Calculated properties

Task: estimate the HSE06 hybrid DFT result for Au5Ag in P-62m, no. 189 (shear strain of +1.5% between the [0001] and [11-20] directions).
Answer: DOS within ~0.2 eV of E_F 0.239 states/eV per atom, E_strain 0.333 meV atom⁻¹ and shear stress 0.388 GPa

Q: What does r2SCAN meta-GGA give for Ga2SSe2 in Imm2?
A: The harmonic average of the effective mass of holes over crystal directions is 1.119 m0.